Q: What does HSE12 give for Al₃PAs₂ (100) (space group Cmc2₁, no. 36) (11.9 Å thin film)?
A: The calculated minimum direct band gap is 2.636 eV.

Task: estimate the PET-MAD-S 1.6 (machine-learned potential) result for HfZr₇C₄N (space group R3m, no. 160).
Answer: shear modulus (VRH average) 96.49 GPa, polycrystalline Young's modulus (Hill) 233.7 GPa, maximum zone-centre vibrational frequency of the computational cell 607.5 cm-1, formation energy referenced to the R-3m phases of Hf₈C₄N and Zr₈C₄N -2.407 meV/atom, ν (Hill average) 0.211 and longitudinal sound velocity vl (polycrystalline) 6.111 km/s

Task: estimate the HSE06 result for an indium dopant on a copper site (InCu) in 3R-copper aluminum oxide (1 of 7 replaced).
Answer: calculated widest DOS gap near the Fermi level EF 1.579 eV and calculated energy gap between occupied and unoccupied states 1.579 eV

Task: estimate the PBEsol result for the neutral carbon vacancy (Vac(C)) (next to 2 Al, 1 Ti and 3 V) in TiAlV₂C₄ (space group P-1, no. 2) (supercell of 32 atoms).
Answer: D(E) averaged from about 0.4 eV below to about 0.4 eV above EF 0.352 states/eV per atom

Task: estimate the BEEF-vdW result for an yttrium dopant on a lanthanum site (YLa) (site 1 of 2) in Ca₃La₃Sn₄ (space group Amm2, no. 38) (1 of 9 replaced) (remark: doubtful: it includes the strain energy of another functional's geometry).
Answer: ΔE_sub 0.3 eV

Task: estimate the LDA result for a neutral Sr vacancy in Sr2Fe3O3S2 (space group Pbam) (40-atom cell, from the pure elements) (remark: doubtful: it includes the strain energy of another functional's geometry).
Answer: formation energy 4.8 eV

Task: estimate the HSE06 result for magnesium metasilicate ilmenite.
Answer: calculated widest DOS gap near the Fermi level EF 8.140 eV and calculated energy gap between occupied and unoccupied states 8.140 eV
Experiment gives MgSiO3 (enstatite, Pbca) a band gap of 8.8 eV (300 K, normal-incidence specular reflectance).

Q: What does HSE06 give for CrAlF₆ (space group R-3, no. 148)?
A: The calculated electronic band gap is 5.5 eV.

Task: estimate the SCAN result for the neutral arsenic vacancy (VAs) (next to 1 As, 1 Au and 2 Pt) in Pt₃AuAs₈ (space group R-3, no. 148) (supercell of 24 atoms).
Answer: D(E) averaged from about 0.4 eV below to about 0.4 eV above EF 0.259 states/eV per atom

Q: What does revPBE0 give for Ba₃Ti₂S₇ (space group I4/mmm, no. 139)?
A: The calculated widest DOS gap near the Fermi level EF is 1.363 eV and the calculated energy gap between occupied and unoccupied states is 1.363 eV.

Task: estimate the PET-OMAD-S (machine-learned potential) result for Hf₆InGaN (space group P3m1, no. 156).
Answer: transverse acoustic velocity vT in polycrystalline form 2.009 km/s and elastic-constant Debye temperature TD 253.5 K

Task: estimate the BEEF-vdW result for Nb substituting for Ta (4-fold site) in Ta3Si (space group P1) (1 in 24) (remark: doubtful: it includes the strain energy of another functional's geometry).
Answer: ΔE_sub -0.1 eV

Task: estimate the mBEEF result for ZrPS (100) (space group P4/nmm, no. 129) (7.1 Å thin film).
Answer: ionization potential (IP) 5.0 eV

Q: What does PBEsol give for an aluminum dopant on a tin site (AlSn) in Pd₉NiSn₂ (space group P4/mmm, no. 123) (1 of 4 replaced) (remark: doubtful: the cells may be in different spin or electronic states, so their differences needn't come from the stated change)?
A: The total spin magnetic moment of the cell is 0.025 μB.

Task: estimate the PBEsol+DMFT result for MnOF₂ (010) (space group P2₁/c, no. 14) (4.9 Å thin film).
Answer: max. long-lived d moment (PM state) 4.616 μB and largest equal-time local magnetic moment of any d shell 4.662 μB

Task: estimate the PBEsol result for Pd₃Pt₃CoAl₂ (space group Cm, no. 8).
Answer: formation energy -0.5 eV per atom

Q: What does HSE06 give for the (11-20) surface of Pd2AuAgSn4 (space group P-3m1) (10.4 Å film)?
A: The vacuum work function is 4.4 eV.

Q: What does HSE06 give for CdZn₂S₂Se (11-20) (space group R3m, no. 160) (5.9 Å thin film)?
A: The E_vac − E_CBM is 3.4 eV.

Q: What does r2SCAN give for a (110)-oriented film of Ni₂CuSb (about 10 Å thick, with gold in place of the outermost copper)?
A: The vacuum work function is 4.8 eV.

Q: What does AM05 give for Ni₂In₃ (11-20) (space group P-3m1, no. 164) (8.7 Å thin film)?
A: The calculated electronic band gap is 0.0 eV.

Task: estimate the r2SCAN result for PdAuCu₂Sn₂ (space group Imma, no. 74).
Answer: formation energy referenced to the P4/nmm phases of PdCuSn and AuCuSn 3.585 meV/atom

Task: estimate the PBEsol result for Si substituting for Ni in LaNiO3 (space group R-3c) (1 in 8) (remark: doubtful).
Answer: spin polarisation in the vicinity of the Fermi level -1.50 %

Task: estimate the HSE06 result for AgCu₂Al (100) (space group Pmmn, no. 59) (8.6 Å thin film).
Answer: calculated electronic band gap 0.0 eV

Q: What does DSH give for a nitrogen dopant on an oxygen site (NO) (2-fold site) in magnesium molybdate (space group C2/c, no. 15) (1 of 24 replaced)?
A: The calculated energy gap between occupied and unoccupied states is 3.270 eV, the total spin magnetic moment of the cell is 1 μB and the largest atomic spin magnetic moment is 0.662 μB.